According to CCSD(T)//PBE0-D3(BJ), the gas-phase reaction AlH2(SiH3) → AlH + SiH4 (remark: not checked against measurements) has an activation enthalpy at 298 K (one step) of 179.3 kJ/mol.

According to PBE0-D3(BJ)//ωB97X-D3(BJ), the gas-phase protolysis Ni(CH2CHCH2)Cp + HCOOH → Ni(CH2CHCH2)(HCOO) + CpH (remark: the same calculation in ωB97M-V missed its lab check on activation energies; part of the path wasn't followed, so the barrier may be higher) has an activation enthalpy at 298 K (from separated reactants, singlet path) of 47.4 kJ/mol.

At the ωB97M(2)//PBE0-D3(BJ) level, the gas-phase reaction SiH3(NiPr2) → SiH4 + iPrN=CMe2 (remark: not checked against measurements) shows an activation enthalpy at 298 K (one step) of 296.2 kJ/mol.

At the CCSD(T)//PBE0-D3(BJ) level, the gas-phase reaction Si(NCO)4 + NH3 → Si(NCO)3(NH2) + HNCO (remark: not checked against measurements; the barrier from the reactants' complex may be much higher) shows an activation enthalpy at 298 K (one step, from separated reactants) of 96.8 kJ/mol.

At the ωB97M-V//PBE0-D3(BJ) level, the gas-phase reaction AlH3(NEtMe2) + H2O → AlH2(OH)(NEtMe2) + H2 (remark: not checked against measurements; the barrier from the reactants' complex may be much higher) shows an activation enthalpy at 298 K (one step, from separated reactants) of 32.1 kJ/mol, a Gibbs energy of activation at 298 K and 1 bar (one step, from separated reactants) of 78 kJ/mol, a Gibbs energy of activation at 500 K and 1 bar (one step, from separated reactants) of 110 kJ/mol and a Gibbs energy of activation at 700 K and 1 bar (one step, from separated reactants) of 142 kJ/mol.

According to CCSD(T)//PBE0-D3(BJ), the gas-phase reaction TeH(nPr) → Te + C3H8 (remark: not checked against measurements; the products need a change of spin) has an activation enthalpy at 298 K (one step) of 160.4 kJ/mol.

At the PBE0-D3(BJ)//ωB97X-D3(BJ) level, the abstraction reaction SiHCl<sub>3</sub> + CH<sub>3</sub> → SiHCl<sub>2</sub> + CH<sub>3</sub>Cl in the gas phase (remark: the same calculation in ωB97M-V missed its lab check on activation energies) shows an activation enthalpy at 298 K (from separated reactants, doublet path) of 115.5 kJ/mol.

According to r2SCAN+rVV10//PBE0-D3(BJ), the gas-phase reaction BHI2 → BI + HI (remark: the same calculation in ωB97M-V missed its lab check on main-group barriers; the saddle lies below the separated products) has an activation enthalpy at 298 K (one step) of 346.8 kJ/mol.

According to ωB97M(2)//PBE0-D3(BJ), the gas-phase reaction Ni(EtCp)2 + HF → Ni(EtCp)F + EtCpH (remark: not checked against measurements; the saddle lies below the separated products; far from the other functionals; the barrier from the reactants' complex may be much higher) has an activation enthalpy at 298 K (one step, from separated reactants) of 90.7 kJ/mol.

At the ωB97M-V//ωB97X-D3(BJ) level, the gas-phase protolysis Co(CH2CHCH2)(CO)3 + HCOOH → Co(HCOO)(CO)3 + CH3CHCH2 (remark: this method missed its lab check on activation energies) shows an activation enthalpy at 298 K (from separated reactants, singlet path) of 116.0 kJ/mol.

According to CCSD(T)//PBE0-D3(BJ), the gas-phase reaction B(OtBu)3 + HF → BF(OtBu)2 + tBuOH (remark: not checked against measurements; the barrier from the reactants' complex may be much higher) has an activation enthalpy at 298 K (one step, from separated reactants) of 73.9 kJ/mol.

According to PBE0-D3(BJ), the gas-phase reaction WF6 + NH3 → WF5(NH2) + HF (remark: not checked against measurements; the barrier from the reactants' complex may be much higher) has an activation enthalpy at 298 K (one step, from separated reactants) of 84.2 kJ/mol and an activation entropy at 298 K and 1 bar (one step, from separated reactants) of -141 J/(mol K).

According to PW6B95-D3(BJ)//ωB97X-D3(BJ) (ωB97X-V for some structures), the gas-phase reaction MoOF4 + Si(OH)(OSiH3)3 → Mo(OSi(OSiH3)3)(OH)F4 (second reactant: a molecular model of a lone silanol; surface modeled: silica) (remark: not checked against measurements) has an activation enthalpy at 298 K (from separated reactants, singlet path) of 77.4 kJ/mol.

According to rev-vdW-DF2//PBE0-D3(BJ), the gas-phase reaction Zn(N(CH3)2)(C2H5) → ZnH(C2H5) + CH3NCH2 (remark: the same calculation in ωB97M-V missed its lab check on main-group barriers) has an activation enthalpy at 298 K (one step) of 157.9 kJ/mol.

According to PBE0-D3(BJ)//ωB97X-D3(BJ), the gas-phase oxidative addition Pt(CH3)2(cod) + HI → PtH(CH3)2(cod)I (cod: 1,5-cyclooctadiene) (remark: the same calculation in ωB97M-V missed its lab check on activation energies) has an activation enthalpy at 298 K (from separated reactants, singlet path) of 31.5 kJ/mol.

According to CCSD(T)//ωB97X-D3(BJ), the gas-phase oxidative addition CoCp(CO) + CH3OH → CoH(CH3O)Cp(CO) (remark: the same calculation in ωB97M-V missed its lab check on activation energies; its basis overbinds saddles with such heavy atoms, so the barrier is probably too low) has an activation enthalpy at 298 K (from separated reactants, singlet path) of 34.1 kJ/mol.

According to r2SCAN-D4//ωB97X-D3(BJ), the gas-phase reaction Pt(CH<sub>2</sub>CHCH<sub>2</sub>)<sub>2</sub> + N<sub>2</sub>H<sub>4</sub> → Pt(CH<sub>2</sub>CHCH<sub>2</sub>)(NH<sub>2</sub>NH) + CH<sub>3</sub>CHCH<sub>2</sub> (remark: the same calculation in ωB97M-V missed its lab check on activation energies) has an activation enthalpy at 298 K (from separated reactants, singlet path) of 31.5 kJ/mol.

According to PBE0-D3(BJ), the gas-phase reaction Hf(NMe2)3(NiPr2) → HfH(NMe2)3 + iPrN=CMe2 (remark: not checked against measurements; the saddle lies below the separated products) has an activation enthalpy at 298 K (one step) of 157.5 kJ/mol and an activation entropy at 298 K and 1 bar (one step) of -20 J/(mol K).

At the ωB97M-V//PBE0-D3(BJ) level, the gas-phase reaction GaH2F → GaH + HF (remark: not checked against measurements) shows an activation enthalpy at 298 K (one step) of 230.4 kJ/mol, a Gibbs energy of activation at 298 K and 1 bar (one step) of 228 kJ/mol, a Gibbs energy of activation at 500 K and 1 bar (one step) of 226 kJ/mol and a Gibbs energy of activation at 700 K and 1 bar (one step) of 225 kJ/mol.

At the CCSD(T)//PBE0-D3(BJ) level, the gas-phase reaction AlMe3 + NH3 → AlMe2(NH2) + CH4 (remark: not checked against measurements; the barrier from the reactants' complex may be much higher) shows an activation enthalpy at 298 K (one step, from separated reactants) of 19.3 kJ/mol.

At the r2SCAN-D4//PBE0-D3(BJ) level, the gas-phase reaction Bi(OMe)3 + NH3 → Bi(NH2)(OMe)2 + MeOH (remark: not checked against measurements; the saddle lies below the separated products; the barrier from the reactants' complex may be much higher) shows an activation enthalpy at 298 K (one step, from separated reactants) of 20.9 kJ/mol.

According to ωB97M(2)//ωB97M-V, the gas-phase reaction InCl2(NEtMe) → InCl2(NHMe) + C2H4 (remark: not checked against measurements) has an activation enthalpy at 298 K (one step) of 276.9 kJ/mol.

At the CCSD(T)//PBE0-D3(BJ) level, the gas-phase reaction Hf(nPr)4 → HfH(nPr)3 + propene (remark: not checked against measurements; the saddle lies below the separated products) shows an activation enthalpy at 298 K (one step) of 107.5 kJ/mol.

At the ωB97M-V//ωB97X-D3(BJ) (ωB97X-V for some structures) level, the gas-phase oxidative addition of H<sub>2</sub>O to Ru(C<sub>6</sub>H<sub>6</sub>) to form RuH(C<sub>6</sub>H<sub>6</sub>)(OH) (remark: this method missed its lab check on activation energies) shows an activation enthalpy at 298 K (from separated reactants, triplet path) of 45.6 kJ/mol.

At the ωB97M-V//ωB97X-D3(BJ) level, the gas-phase silylation Ru(acac)2(CO)2 + SiH4 → Ru(SiH3)(acac)(CO)2 + Hacac (Hacac: acetylacetone (enol), acac: acetylacetonate) (remark: not checked against measurements; part of the path wasn't followed, so the barrier may be higher) shows an activation enthalpy at 298 K (from separated reactants, singlet path) of 95.4 kJ/mol.

At the ωB97M(2)//PBE0-D3(BJ) level, the gas-phase reaction TiCp(OMe)3 + SiH4 → TiCpH(OMe)2 + SiH3(OMe) (remark: not checked against measurements) shows an activation enthalpy at 298 K (one step, from separated reactants) of 43.9 kJ/mol.

At the PW6B95-D3(BJ)//ωB97X-D3(BJ) level, the exchange reaction GeCl<sub>4</sub>(g) + Si<sub>2</sub>H<sub>6</sub>(g) → GeHCl<sub>3</sub>(g) + SiH<sub>3</sub>SiH<sub>2</sub>Cl(g) (remark: not checked against measurements) shows an activation enthalpy at 298 K (from separated reactants, singlet path) of 158.9 kJ/mol.

According to r2SCAN-D4//PBE0-D3(BJ), the gas-phase reaction NiF2 + SiH4 → NiHF + SiH3F (remark: not checked against measurements; oxidative addition wasn't searched) has an activation enthalpy at 298 K (one step, from separated reactants) of -5.3 kJ/mol.

At the r2SCAN-D4//ωB97X-D3(BJ) level, the gas-phase protolysis SiH4 + HCl → SiH3Cl + H2 (remark: the same calculation in ωB97M-V missed its lab check on activation energies) shows an activation enthalpy at 298 K (from separated reactants, singlet path) of 135.2 kJ/mol.

At the r2SCAN-D4//PBE0-D3(BJ) level, the gas-phase reaction HfCp(NMe2)3 + HF → HfCpF(NMe2)2 + HNMe2 (remark: not checked against measurements; the reactants first form a complex; the barrier from the reactants' complex may be much higher) shows an activation enthalpy at 298 K (one step, from separated reactants) of -58.8 kJ/mol.

According to CCSD(T)//ωB97X-D3(BJ), the gas-phase reaction Al(CH<sub>3</sub>)<sub>3</sub> + HI → Al(CH<sub>3</sub>)<sub>2</sub>I + CH<sub>4</sub> (remark: the same calculation in ωB97M-V missed its lab check on activation energies; its basis overbinds saddles with such heavy atoms, so the barrier is probably too low) has an activation enthalpy at 298 K (from separated reactants, singlet path) of 4.0 kJ/mol.

According to r2SCAN-D4//PBE0-D3(BJ), the gas-phase reaction Si(NHEt)(NMe2)3 → SiH(NMe2)3 + HN=CHMe (remark: not checked against measurements) has an activation enthalpy at 298 K (one step) of 297.1 kJ/mol.